crystal  space group  system  method  remark  ⁶¹Ni anisotropic hyperfine coupling (A<sub>∥</sub> − A<sub>iso</sub>)/2 [MHz]
rutile SnO2  P42/mnm  Ni on Sn's site, charge -2, spin 1, about D2h symmetry, nucleus: Ni with 6 O at 2.08 to 2.09 Å, part of the defect and with the most spin  hybrid DFT (HSE06)  transition-metal guests' couplings missed their lab check; the orbital term is left out, and may be large  -3.80